Calculated properties

Compound, Symmetry, System, Theory, Remark, Result
NV, P-6m2, ruthenium dopant on a vanadium site, PBEsol on r2SCAN geometries, not checked against measurements, solution energy (against bulk Ru and bulk V) 3.45 eV
an O vacancy near the interface of amorphous Al2O3 on bixbyite In2O3(001), -, "0.1 Å into the amorphous Al2O3 from interface 1, at a site bonded to 2 Al + 2 In", HSE06 hybrid DFT, one site in one model; this method missed its lab check, isotropic In-115 hyperfine coupling of the atom with the most spin (charge state +1) 4178.9 MHz
C2H2 on clean TiN(100), -, "coverage 0.86 per nm², intact", rev-vdW-DF2, the same calculation in r2SCAN+rVV10 missed its lab check, adsorption energy (negative if bound) -0.61 eV
"O/Ge(100), coverage 6.3 O nm⁻², adsorbed on the clean p(2×2) buckled-dimer reconstruction", -, 1.28 nm² cell, r2SCAN+rVV10, "a rebuilt layer, which a real surface needn't reach; from a provisional projection", mean ICOHP of the intact back bonds to Ge before the modification (surface Ge bonded to 1 O of the added atoms) -4.72 eV; mean ICOHP of the intact back bonds to Ge after the modification (surface Ge bonded to 1 O of the added atoms) -4.75 eV
amorphous SiO2 with a surface OH density of 4.1 nm⁻², -, "band of the O-H stretch of hydrogen-bonded OH bonded to Si (2 modes per cell) at the reacting site after the step O-H* + Si(nPr)(OMe)3 → O-Si(nPr)(OMe)2* + MeOH, 1.5 nm² cell", rev-vdW-DF2, "one small patch, and a learned potential made the glass; the product may have lower forms", mean length of the stretching bonds 0.991 Å
isolated neutral Te–W atom pair, -, "lowest electronic state found, head-on collision, by centre-of-mass energy", scalar-relativistic LDA, "not checked against measurements; lacks spin-orbit coupling, which matters here", distance of closest approach (at 1 eV) 1.899 Å; distance of closest approach (at 3 eV) 1.845 Å; distance of closest approach (at 10 eV) 1.715 Å; distance of closest approach (at 30 eV) 1.527 Å; distance of closest approach (at 100 eV) 1.250 Å
system of one H atom and an unsupported 1H-WS2 monolayer with one vacant S site in its upper face, -, -, transition-state theory on r2SCAN+rVV10, "not checked against measurements; rough, by a factor of ten or more; no tunnelling", "log10 of the rate of crossing the barrier through the sheet in s⁻¹ (from where it lands from above, 25 °C) -27.0; log10 of the prefactor for crossing the barrier through the sheet in s⁻¹ (from where it lands from above, 25 °C) 12.5; log10 of the rate of crossing the barrier through the sheet in s⁻¹ (from where it lands from above, 400 °C) -4.8; log10 of the prefactor for crossing the barrier through the sheet in s⁻¹ (from where it lands from above, 400 °C) 12.7"
isolated neutral Y–Tl atom pair, -, "lowest electronic state found, classical scattering by the repulsive part of the potential, Tl striking Y at rest, by laboratory energy", scalar-relativistic r2SCAN, not checked against measurements, nuclear stopping cross section (at 330 eV) 786 eV Å²; nuclear stopping cross section (at 990 eV) 1490 eV Å²; nuclear stopping cross section (at 3299 eV) 2840 eV Å²; nuclear stopping cross section (at 9897 eV) 4680 eV Å²